DFT results

AlGa2N3 [Cmc21], -4.5% uniaxial strain along [001] by GLLB-SC => average electron effective mass 0.26 mₑ